DFT results

Calculations on dellaite (Ca₆Si₃O₁₁(OH)₂) with r²SCAN yield a D_calc of 2.99 g/cm^3, an E_compound − E_competing phases of -1 meV per atom and a cohesive energy Ec of 5.89 eV per atom. Measurements on it find a density of 2.966 g/cm³ (dellaite, X-ray density).
Calculations on Mg₁₆Hf₁₅CoB₆₄ (P6/mmm) with r²SCAN yield a D_calc of 6.76 g/cm^3, a cohesive energy Ec of 6.01 eV per atom and a DOS at EF of 0.134 per eV per atom.
Calculations on KTl3Cr2V2Cl10F2 (P1) with r²SCAN yield a D_calc of 4.27 g/cm^3, an E_compound − E_competing phases of 28 meV per atom and a cohesive energy Ec of 3.62 eV per atom.
With r2SCAN+rVV10, we obtain for Na₂MgSnS₄ (P2/m) a D_calc of 3.30 g/cm^3, an E_compound − E_competing phases of 3 meV per atom and a cohesive energy Ec of 3.69 eV per atom.
With r²SCAN, we obtain for GaSn₂Bi (I4̄2d) a D_calc of 6.33 g/cm^3, an E_compound − E_competing phases of 50 meV per atom, a cohesive energy Ec of 2.87 eV per atom and a DOS at EF of 0.09 per eV per atom.
Calculations on ScHf2Ge4VSe12 (P312) with r2SCAN+rVV10 yield a D_calc of 5.65 g/cm^3, an E_compound − E_competing phases of 90 meV per atom, a cohesive energy Ec of 4.42 eV per atom and a DOS at EF of 0.19 per eV per atom.
Calculations on KNa₅Si₄B₁₂ (P3m1) with r2SCAN+rVV10 yield a D_calc of 2.12 g/cm^3, an E_compound − E_competing phases of 37 meV per atom and a cohesive energy Ec of 4.70 eV per atom.
Calculations on SrThO₃ (R3c) with r²SCAN yield a D_calc of 7.04 g/cm^3, an E_compound − E_competing phases of 83 meV per atom and a cohesive energy Ec of 6.88 eV per atom. When SrThO3 (perovskite) is measured, the density is 7.068 g/cm³ (from unit-cell volume).
With HSE, we obtain for CaNdAlO4 (Cmmm) a D_calc of 5.58 g/cm^3 and an E_compound − E_competing phases of 18 meV per atom. As measured, CaNdAlO4 (K2NiF4 type, I4/mmm) has a density of 5.52 g/cm³.
With r²SCAN, we obtain for IrRe₂O₆ (P4₂/mnm) a D_calc of 11.23 g/cm^3, a cohesive energy Ec of 5.69 eV per atom and a DOS at EF of 0.147 per eV per atom.
With r²SCAN, we obtain for WO₃ (R3) a D_calc of 5.67 g/cm^3 and a cohesive energy Ec of 6.41 eV per atom. Measurements on WO3 (P21/c) find a density of 7.16 g/cm³ (crystalline, approximate) and a cohesive energy of 2439.8 kJ/mol (standard enthalpy of atomisation at 298 K).
Calculations on In4Se3 (P-3m1) with r2SCAN+D4 yield a D_calc of 5.28 g/cm^3, an E_compound − E_competing phases of 74 meV per atom and a DOS at EF of 0.01 per eV per atom.
Calculations on NaNb9W4Se2 (P4/mmm) with r²SCAN yield a D_calc of 10.28 g/cm^3, an E_compound − E_competing phases of 73 meV per atom, a cohesive energy Ec of 6.25 eV per atom and a DOS at EF of 0.72 per eV per atom.
With rev-vdW-DF2, we obtain for TeSe₂ (P3̄m1) a D_calc of 5.85 g/cm^3 and a DOS at EF of 0.009 per eV per atom.
Calculations on TaWS (P4/nmm) with r²SCAN yield a D_calc of 12.84 g/cm^3, an E_compound − E_competing phases of 232 meV per atom, a cohesive energy Ec of 6.78 eV per atom and a DOS at EF of 0.74 per eV per atom.
Calculations on Ti₁₃Sn₈N₇ (R3m) with r²SCAN yield a D_calc of 6.66 g/cm^3, an E_compound − E_competing phases of 38 meV per atom, a cohesive energy Ec of 5.41 eV per atom and a DOS at EF of 0.71 per eV per atom.